## NpSe$_2$BrCl [P$\bar{1}$, No. 2]
r2SCAN+rVV10 results
mean Bader basin volume (Np): 19.3 Å³
mean Bader basin volume (Se): 31.3 Å³
mean Bader basin volume (Br): 36.3 Å³
mean Bader basin volume (Cl): 30.0 Å³

## Rh$_6$SiB$_3$ [P2$_1$/m, No. 11]
r2SCAN meta-GGA results
field gradient Vzz (Si): -2.78 ×10²¹ V/m²
field gradient's asymmetry (Si): 0.90

## Pd$_2$Ni$_2$TiHf$_2$As$_4$ [Pm, No. 6]
r2SCAN meta-GGA results
formation energy: -0.77 eV/atom

## Li2PdF4 [P21/c]
r2SCAN meta-GGA results
electron mass (along b): 4.5 m_e
electron mass (at 12° from the normal to the bc plane): 41 m_e

## Ti5CoNi4 [P4/mmm]
r2SCAN meta-GGA results
formation energy: -0.35 eV/atom

## Sn$_4$Au$_6$CaSr$_3$ [R$\bar{3}$m, No. 166]
r2SCAN meta-GGA results
permittivity at 633 nm (ε1): -2.8
permittivity at 633 nm (ε2): 19

## Bi$_4$In$_2$CaSr$_2$ [C2/m, No. 12]
r2SCAN+rVV10 results
elastic constant (C44): 17.8 GPa
elastic constant (C55): 14.3 GPa
elastic constant (C66): 18.5 GPa
elastic constant (C15): 3.6 GPa
elastic constant (C25): -1.9 GPa
elastic constant (C35): -2.7 GPa

## Co$_3$SrSi$_2$ [P6/mmm, No. 191]
r2SCAN meta-GGA results
colour CIELAB (L*): 76
colour CIELAB (a*): -3
colour CIELAB (b*): 14
colour CIELAB (C*): 14

## Bi2SiO5 [Cmc21]
HSE06 hybrid DFT results
computed band gap: 4.02 eV

## HfMoMn4 [F-43m]
r2SCAN meta-GGA results
sizes of spin moments (with spin-orbit coupling, Mn): 3.10 μB

## RaMg2H6 [P4/mmm]
r2SCAN shifted to the HSE06 gap results
refractive index at 589 nm (across c): 1.93
refractive index at 589 nm (along c): 1.89

## olivine manganese(III) phosphate
GW (G0W0 from r2SCAN) results
computed band gap: 3.01 eV

## Ba2MnPoO6 [Fm-3m]
r2SCAN+U results
largest spin moment within a sphere: 2.85 μB

## MoRh6Zn5 [Cmmm]
r2SCAN meta-GGA results
elastic constant (C44): 104 GPa
elastic constant (C55): 104 GPa
elastic constant (C66): 47.5 GPa

## Y2Rh2Cu [Immm]
r2SCAN meta-GGA results
elastic constant (C11): 167 GPa
elastic constant (C12): 114 GPa
elastic constant (C13): 78.3 GPa
elastic constant (C22): 173 GPa
elastic constant (C23): 72.2 GPa
elastic constant (C33): 183 GPa

## InAuCuY [F$\bar{4}$3m, No. 216]
r2SCAN meta-GGA results
volume: 19.6 Å³/atom

## NbRuO$_4$ [I4$_1$md, No. 109]
HSE06 hybrid DFT results
electron mass in the lightest direction: 0.72 m_e
electron mass in the heaviest direction: 8.3 m_e
electron density of states mass: 1.5 m_e
effective density of conduction states at 300 K: 4.6e+19 per cm³
hole mass: 1.7 m_e
hole mass in the lightest direction: 1.4 m_e

## Hg$_4$Ag$_5$P$_8$Cl$_5$ [C2/m, No. 12]
r2SCAN meta-GGA results
distance to the next valence band: 0.01 eV

## RuMnCoO$_6$ [P4$_2$nm, No. 102]
r2SCAN+U results
resistivity times mean free path along worst axis: 331 ×10⁻¹⁶ Ω m²
spin polarisation of current: -86 %

## CuNb$_4$C$_2$S [P$\bar{6}$m2, No. 187]
r2SCAN meta-GGA results
permittivity at 633 nm (ε1): -1.7
permittivity at 633 nm (ε2): 18

## GaPd$_2$MgLa [I$\bar{4}$m2, No. 119]
r2SCAN meta-GGA results
absorption of a small sphere in water (400 to 700 nm): 25 μm²/μm³
absorption of a small sphere in water (700 to 1350 nm): 4.1 μm²/μm³

## YLiSiO$_4$ [P2$_1$/c, No. 14]
r2SCAN meta-GGA results
field gradient Vzz (Li): -0.21 ×10²¹ V/m²
field gradient's asymmetry (Li): 0.15
quadrupole coupling size (Li): 0.200 MHz
highest NQR line (Li): 0.100 MHz
field gradient Vzz (Y): 3.64 ×10²¹ V/m²
field gradient's asymmetry (Y): 0.99

## In$_8$AuCa$_2$ [P4/mmm, No. 123]
r2SCAN meta-GGA results
nearest neighbours (Au–In): 2.87 Å
nearest neighbours (In–In): 3.17 Å
nearest neighbours (Ca–In): 3.26 Å

## Ag7Al [P4/mmm]
r2SCAN meta-GGA results
states at the Fermi level: 0.27 per eV per atom